Within r²SCAN, GaB (space group Im-3, no. 204) is found to have a magnetic moment of 0.00 Bohr magnetons per atom.
Within r2SCAN+U, Cr2NbO6 (space group Pc, no. 7) (remark: the magnetic order is undecided) is found to have a largest atomic magnetic moment of 2.41 Bohr magnetons, a saturation magnetic polarisation Js of 0.62 T, an abs((N_↑ − N_↓)/(N_↑ + N_↓)) at EF of 100 % and a lowest energy among non-FM spin configurations, referenced to FM of 0.0 meV per magnetic atom.
Within r²SCAN, the (111) surface plane of LiHfNiAl (space group F-43m, no. 216) (NM calculation) (remark: may be polar) is found to have a surface energy of 1.82 J/m2.
Within r2SCAN+U+rVV10, MnNbP2O6 (space group P1, no. 1) is found to have a magnetic moment of 0.00 Bohr magnetons per atom.
TmHf3O3N3 (space group I213) was studied in r²SCAN (remark: 4f moments left out), where its magnetic moment equals 0.00 Bohr magnetons per atom.
MgSc2ZrSe6 (space group C2, no. 5) (NM calculation) was studied in r2SCAN+rVV10, where its atomic volume equals 23.9 Å³/atom.
FeAlGe (space group P4/nmm) was studied in r²SCAN, where its magnetic moment equals 0.00 Bohr magnetons per atom.
hexagonal Laves phase TaFe2 was studied in GGA-PBEsol, where its bulk modulus B0 equals 259 GPa.
Within r²SCAN, MgGaIrO5 (space group P-1, no. 2) is found to have a density of 7.15 g/cm3 and a cohesive energy per atom of 4.89 eV per atom.
Within r²SCAN, Sc3MoN5 (space group C2/m, no. 12) is found to have an E_f of -1.53 eV per atom.
Within r²SCAN, PdRuO2 (space group C2/m) (no spin) is found to have an atomic volume of 11.5 Å³/atom.
Within r2SCAN+rVV10, InNbTe3 (space group P3, no. 143) (remark: the magnetic order is undecided) is found to have a largest atomic magnetic moment of 0.46 Bohr magnetons, a saturation magnetic polarisation Js of 0.02 T, an abs((N_↑ − N_↓)/(N_↑ + N_↓)) at EF of 21 % and a lowest energy among non-FM spin configurations, referenced to FM of 0.0 meV per magnetic atom.
MgCd2As2 (space group P-3m1, no. 164) was studied in r2SCAN+rVV10, where its calculated band gap equals 0.39 eV.
copper(II) metasilicate (space group Pnma, no. 62) was studied in r2SCAN+U+rVV10, where its magnetic moment equals 0.00 Bohr magnetons per atom.
Within r2SCAN+rVV10, AuSnBO4 (space group P1) is found to have an E_f of -1.69 eV per atom.
Cr2MnGe (space group Fm-3m) was studied in r²SCAN, where its density equals 7.31 g/cm3, its signed distance to the hull of all other phases (positive above) equals 16 meV per atom, its cohesive energy per atom equals 3.58 eV per atom and its DOS at EF equals 0.26 per eV per atom.
Within r²SCAN, Rh2SiB (space group P-3m1, no. 164) is found to have a density of 8.37 g/cm3, a signed distance to the hull of all other phases (positive above) of 256 meV per atom, a cohesive energy per atom of 5.82 eV per atom and a DOS at EF of 0.31 per eV per atom.
Within r²SCAN, FeIr2B (space group P63/mmc, no. 194) is found to have an atomic volume of 12.1 Å³/atom.
Within r²SCAN, CuAl2PN4 (space group Pc, no. 7) is found to have an E_f of -0.95 eV per atom.
Within r²SCAN, ZnPd2SiO5 (space group P2221, no. 17) is found to have an atomic volume of 12.4 Å³/atom.
TeS7 (space group P21, no. 4) was studied in r2SCAN+rVV10, where its modulus of rigidity equals 5 GPa and its modulus of elasticity in tension equals 14 GPa.
Within r²SCAN, NaLi2Mn4N3S (space group P4mm, no. 99) is found to have a largest atomic magnetic moment of 3.53 Bohr magnetons, a saturation magnetic polarisation Js of 0.00 T, an abs((N_↑ − N_↓)/(N_↑ + N_↓)) at EF of 0.00 % and a lowest energy among non-FM spin configurations, referenced to FM of -251 meV per magnetic atom.
Li3Cr4O8 (space group P1, no. 1) was studied in r2SCAN+U, where its modulus of rigidity equals 81 GPa and its modulus of elasticity in tension equals 202 GPa.
BaSb2 (space group P21/m, no. 11) was studied in HSE06 with spin-orbit coupling, where its calculated band gap equals 0.00 eV.
Within r²SCAN, RhRu2O6 (space group P21/c, no. 14) is found to have a magnetic moment of 0.00 Bohr magnetons per atom.
Al2MoSe4 (space group P1) was studied in r2SCAN+rVV10, where its atomic volume equals 23.2 Å³/atom.
Experiment gives Si3N4 (β, P63) a formation enthalpy of -852 kJ/mol. Si3N4 (space group Imma) was studied in r²SCAN, where its E_f equals -1.07 eV per atom.
Within derived from r2SCAN and from the RPA on formation and cohesion (on r2SCAN's orbitals), MnHfF6 (space group Fm-3m, no. 225) is found to have a RPA correction to the DFT formation energy of 0.08 eV per atom.
The (20-21) surface plane of Cr2Mn (space group P-3m1, no. 164) was studied in r2SCAN+rVV10, where its surface energy equals 2.01 J/m2.
MnRhO2(SeO3) (space group Pmma, no. 51) was studied in r2SCAN+U+rVV10, where its E_f equals -1.07 eV per atom.
Sr3LaScN4 (space group P4mm, no. 99) was studied in r²SCAN, where its magnetic moment equals 0.00 Bohr magnetons per atom.
Within r2SCAN+U, SmCuO3 (space group Pnma, no. 62) (remark: 4f moments left out) is found to have a magnetic moment of 0.00 Bohr magnetons per atom.